{"formula": "ordered In0.75Ga0.25P0.25As0.75", "sg": "R3m, rhombohedral", "case": "neutral P-site vacancy, 32-atom cell, μi = μi(pure element)", "xc": "PBEsol", "formation energy E_f [eV]": 2.22}
{"formula": "Si5C2Ge3", "sg": "R3m", "case": "neutral H interstitial, 30-atom cell, from the pure elements", "xc": "PET-OMat-S (machine-learned potential)", "formation energy E_f [eV]": 0.04}
{"formula": "wurtzite MgTe", "sg": "P63mc", "case": "(10-10) surface, 4.0 Å film", "xc": "r2SCAN", "E_vac − E_CBM [eV]": 2.64}
{"formula": "MoSi2-type Ti2Zn", "sg": "I4/mmm", "case": "neutral Ti vacancy, 27-atom cell", "xc": "LDA", "D(E) averaged from about 0.4 eV below to about 0.4 eV above EF [states/eV per atom]": 0.990}
{"formula": "ZnSnPAs", "sg": "R3m", "xc": "PBE", "D(E) averaged from about 0.4 eV below to about 0.4 eV above EF [states/eV per atom]": 0.142}
{"formula": "W2CSi", "sg": "P-6m2, hexagonal", "xc": "PBEsol", "elastic constant C13 [GPa]": 206.8, "elastic constant C33 [GPa]": 594.4, "elastic constant C44 [GPa]": 238.6, "νH": 0.252, "polycrystalline longitudinal elastic wave velocity vl [km/s]": 6.281, "isotropic aggregate VS [km/s]": 3.615}
{"formula": "MoGeSi", "sg": "Pmn2_1, orthorhombic", "xc": "LDA", "remark": "doubtful: it includes the strain energy of another functional's geometry", "formation enthalpy [eV per atom]": -0.35}
{"formula": "CsTlIBr2", "sg": "P4/mmm", "xc": "MACE-MPA-0 (machine-learned potential)", "bulk modulus [GPa]": 16}
{"formula": "ZrW2", "sg": "Fd-3m", "case": "neutral W vacancy, 24-atom cell, W-rich", "xc": "PBEsol", "remark": "doubtful: it includes the strain energy of another functional's geometry", "formation energy E_f [eV]": 4.45}
{"formula": "InGa4As5", "sg": "R3m", "case": "(11-20) surface, 6.1 Å film", "xc": "r2SCAN", "E_vac − E_CBM [eV]": 4.71}
{"formula": "ordered Cd0.5Zn0.5Se", "sg": "P-4m2, tetragonal", "case": "neutral H at an interstitial site, 32-atom cell, μi = μi(pure element)", "xc": "SevenNet-0+D3(BJ) (machine-learned potential)", "formation energy E_f [eV]": 0.78}
{"formula": "Si5C", "sg": "I-4m2, tetragonal", "case": "neutral C-site vacancy, periodic cell with 30 atoms", "xc": "PBEsol", "D(E) averaged from about 0.4 eV below to about 0.4 eV above EF [states/eV per atom]": 0.151}
{"formula": "GaAl2As2P", "sg": "P3m1, trigonal", "case": "neutral As-on-Al antisite (next to 3 As and 1 P), 24-atom cell, μi = μi(pure element)", "xc": "r2SCAN", "formation energy E_f [eV]": 2.82}
{"formula": "TiMo3S8", "sg": "P-6m2, hexagonal", "case": "neutral S-site vacancy (site 4 of 4), 36-atom cell, μi = μi(pure element)", "xc": "rev-vdW-DF2", "formation energy E_f [eV]": 3.28}
{"formula": "Nb2Mo3", "sg": "C2/m, monoclinic", "case": "(100) surface plane, film 19.4 angstroms in thickness", "xc": "r2SCAN", "WF [eV]": 4.01}
{"formula": "tetragonal scheelite BiVO4", "case": "(001) surface plane, film 8.7 angstroms in thickness", "xc": "r2SCAN", "remark": "doubtful", "minimum distance between any two atoms [Å]": 1.675}
{"formula": "ordered HfPtSe1.5S2.5", "case": "sheet", "xc": "r2SCAN+rVV10", "E_vac − E_VBM [eV]": 5.98}
{"formula": "ordered Ba0.25Sr0.25Ca0.5F2", "sg": "P2/m, monoclinic", "xc": "SCAN", "remark": "doubtful: it includes the strain energy of another functional's geometry", "formation enthalpy [eV per atom]": -4.20}
{"formula": "LuSi2NbO8", "sg": "I-4m2, tetragonal", "xc": "r2SCAN", "elastic constant C44 [GPa]": 102.2, "νH": 0.294, "polycrystalline longitudinal elastic wave velocity vl [km/s]": 7.914, "isotropic aggregate VS [km/s]": 4.273, "ΘD (elastic) [K]": 641.5}
{"formula": "ordered Mg0.5Zn0.5Br0.5Cl1.5", "case": "sheet", "xc": "PBEsol", "E_vac − E_VBM [eV]": 7.42}
{"formula": "ordered W0.6Mo0.4", "sg": "Fmmm, orthorhombic", "case": "(010) surface plane, film 6.7 angstroms in thickness", "xc": "r2SCAN", "D(E) averaged from about 0.2 eV below to about 0.2 eV above EF [states/eV per atom]": 0.830}
{"formula": "α-NaS", "xc": "PBEsol", "static dielectric constant ε0": 7.2}
{"formula": "ordered Ga0.5Al0.5Sb", "sg": "Pmc2_1, orthorhombic", "case": "Ge-for-Al substitution, substitution level 1/8", "xc": "PBEsol", "unit-cell parameter a [Å]": 4.342, "b-axis length [Å]": 7.537, "unit-cell parameter c [Å]": 7.121, "average of the 4 shortest interatomic distances from the doping site [Å]": 2.698, "ΔV_atom/V_atom [%]": 0.774}
{"formula": "ordered Ga0.5Al0.5P0.25As0.75", "sg": "P1, triclinic", "case": "neutral Al-site vacancy (next to 4 As), periodic cell with 32 atoms", "xc": "PBEsol", "average outward displacement of the defect's nearest neighbors [Å]": -0.303, "maximum host-atom displacement [Å]": 0.322}